optB88-vdW//rev-vdW-DF2 run on reaction CH3C(CH3)CHC(CH3)CH3* → Hdmpd* + H* on Ru(10-15), Hdmpd: 2,4-dimethyl-1,3-pentadiene (remark: not checked against measurements) finished: reaction energy at infinite separation of the adsorbed species = -0.57 eV
r²SCAN+rVV10 run on a-SiO2 with a surface Si-CH3 concentration of 4.1 × 10¹⁴ cm⁻², etch step (*O)3Si(CH3) + H2O(g) → (*O)2Si(CH3)(OH) + *OH (H2O breaking the Si-O back bond), at the Si that starts bonded to O at 1.61, O at 1.64, O at 1.66 and C at 1.84 Å, whose 1.66 Å bond breaks, 1.45 nm² cell (remark: not checked against measurements; may include the release of crowding strain; one patch of a glass that a learned potential made; one site of one small amorphous model) finished: reaction energy from separated reactants to product = -1.11 eV
optB88-vdW//rev-vdW-DF2 run on the reaction Ti(CH3CH(CH3)O)* + H* → Ti* + CH3CH(CH3)OH* on N/Ti-terminated TiN(100) (remark: this method puts whole depositions too far uphill) finished: reaction energy at infinite separation of the adsorbed species = 1.54 eV
RPBE//r²SCAN+rVV10 run on Cl/Si(100)-(2×1) with Cl-Si-Si-Cl dimers, etch step (*Si)2(*SiCl)SiCl → the surface without it + SiCl2(g) (SiCl2 leaving, with its neighbour's Cl; biaxially strained by -2%), 1.14 nm² cell (remark: r2SCAN+rVV10 missed its lab check on desorption; for the first to leave a perfect terrace) finished: ΔE for the reaction giving separated products = 3.50 eV
rev-vdW-DF2//r²SCAN+rVV10 run on amorphous Al2O3 with 7.2 OH per nm², reaction O-H* + APTES → O-Si(OEt)2(C3H8N)* + EtOH (APTES = (3-aminopropyl)triethoxysilane), 1.11 nm² cell (remark: not checked against measurements; one patch of a glass that a learned potential made; the slab has a lower form) finished: reaction energy from the separated reactants to the adsorbed products = -2.57 eV, overall energy change of reaction from isolated reactants to isolated products = -1.60 eV, overall reaction energy, separated reactants to separated products (annealed surface) = -1.84 eV, by-product desorption energy = 0.97 eV
r²SCAN+rVV10 run on Mo (110), bare, reaction MoCl5 → MoCl4* + Cl* at a full inhibitor layer of HCOOH (bound by HCOOH → CHO2* + ½ H2; 7.2 per nm²), less one molecule per cell,, 1.54 nm² cell (remark: not checked against measurements; a product has no bond to the surface, and might desorb; the inhibitors move aside, over an unknown barrier) finished: reaction energy from the separated reactants to the adsorbed products = -2.06 eV
optB88-vdW//rev-vdW-DF2 run on the reaction CH3C(CH2)N* → CH3CN* + CH2* on Ni/Si-terminated NiSi(111) (remark: not checked against measurements) finished: reaction energy at infinite separation of the adsorbed species = 0.11 eV
r²SCAN+rVV10//rev-vdW-DF2 run on *CHCHCHCCHCHO → *CHCHCHCCHCO + *H over Ir(111) (remark: not checked against measurements) finished: reaction energy at infinite separation of the adsorbed species = -0.62 eV
RPBE//rev-vdW-DF2 run on the reaction Ru(acac)2(CO)2* → Ru(acac)2(CO)* + CO* on Ru/Si-terminated CsCl-type RuSi(110), acac: acetylacetonate (remark: this method puts whole depositions too far uphill) finished: reaction energy at infinite separation of the adsorbed species = -1.10 eV
rev-vdW-DF2 on r²SCAN+rVV10 geometries run on amorphous In2O3, reaction In-O + HF → In-F + H-O of one molecule with one In-O bond, lowest found in a search over such bonds (remark: the same calculation in r2SCAN+rVV10 missed its lab check on reaction energies; a learned potential made the glass; the search is unsure in glasses with a metal; the attacked bond doesn't fully break) finished: ΔEr with respect to the isolated gas molecule and the empty glass host (exothermic if < 0) = -1.06 eV
r²SCAN+rVV10 run on Cu (111), bare, reaction Ru(EtCp)2 → C14H17Ru* + H* (by C-H scission; Ru(EtCp)2 = bis(ethylcyclopentadienyl)ruthenium) at a full inhibitor layer of butylphosphonic acid (bound by BuPO3H2 → PC4H10O3* + ½ H2; 5.4 per nm²), less one molecule per cell,, 1.48 nm² cell (remark: not checked against measurements; the inhibitors move aside, over an unknown barrier; the reference layer relaxed to a lower form) finished: reaction energy from the separated reactants to the adsorbed products = 1.75 eV
r²SCAN+rVV10 run on amorphous HfO2 with 6.7 OH per nm², reaction RuCpEt(CO)2 → Ru(C5H5)(CO)2* + Et* (RuCpEt(CO)2 = dicarbonyl(cyclopentadienyl)(ethyl)ruthenium), 1.19 nm² cell (remark: not checked against measurements; one patch of a glass that a learned potential made) finished: reaction energy from the separated reactants to the adsorbed products = 0.30 eV
r²SCAN+rVV10 run on β-Si3N4(0001) with 6.0 OH and 6.0 NH per nm², etch step (*N)2SiF2 + H2O(g) → (*N)SiF2(OH) + *NH (H2O breaking the Si-N back bond; once the site has reacted with 1 HF; the site also has a dative bond to *NH2), 1.50 nm² cell (remark: not checked against measurements; other bonds change too; the surface is metastable, as it has a lower form) finished: product energy relative to the separated reactants at the best site found = -1.52 eV
r²SCAN+rVV10//rev-vdW-DF2 run on the reaction H2* + F* → HF* + H* on Si/Ti-terminated C54-TiSi2(131) (axes a < b < c) (remark: not checked against measurements) finished: reaction energy at infinite separation of the adsorbed species = 1.34 eV
optB88-vdW//rev-vdW-DF2 run on MoO2(NH)Br2* + H* → MoO2(NH)Br* + HBr* on the Mo/N-terminated β-Mo2N(001) surface (remark: this method puts whole depositions too far uphill; the program warned about an electronic state) finished: reaction energy at infinite separation of the adsorbed species = 0.82 eV
rev-vdW-DF2//r²SCAN+rVV10 run on amorphous Ta2O5 with 4.7 OH per nm², reaction O-H* + MoO2Cl2 → O-MoO2Cl* + HCl at a full inhibitor layer of (dimethylamino)trimethylsilane (bound by SiMe3(NMe2) + H* → SiC3H9* + C2H7N; 3.9 per nm²), 1.27 nm² cell (remark: not checked against measurements; one patch of a glass that a learned potential made; the slab has a lower form) finished: overall energy change of reaction from isolated reactants to isolated products = 1.33 eV
optB88-vdW//rev-vdW-DF2 run on elementary step *BO → *B + *O on the Al/Ni-terminated (110) surface of NiAl (remark: not checked against measurements) finished: reaction energy at infinite separation of the adsorbed species = 0.62 eV
r²SCAN+rVV10//rev-vdW-DF2 run on the reaction Al(CH3CH(CH2)CH3)3Cl* + Ir(CO)3* → Al(CH3CH(CH2)CH3)2Cl* + Ir(CH3CH(CH2)CH3)(CO)3* on Al/Ir-terminated IrAl(110) (remark: this method puts whole depositions too far uphill; a bond is so stretched that an adsorbate may be little more than its pieces; an adsorbate has partly split) finished: reaction energy at infinite separation of the adsorbed species = -1.50 eV
r²SCAN+rVV10//rev-vdW-DF2 run on the reaction CH2OH* → HCHO* + H* on Si-terminated tetragonal MoSi2(112) (remark: not checked against measurements) finished: reaction energy at infinite separation of the adsorbed species = -0.70 eV
RPBE//rev-vdW-DF2 run on RhF6* + AlH3* → RhF5* + AlH3F* on Rh(111) (remark: this method puts whole depositions too far uphill) finished: reaction energy at infinite separation of the adsorbed species = -3.01 eV
optB88-vdW//r²SCAN+rVV10 run on W (110), bare, reaction HfCl4 → HfCl3* + Cl* at a full inhibitor layer of trimethylamine (bound by NMe3 → C3H8N* + ½ H2; 3.4 per nm²), 1.48 nm² cell (remark: not checked against measurements; the inhibitors move aside, over an unknown barrier) finished: reaction energy from the separated reactants to the adsorbed products = -0.94 eV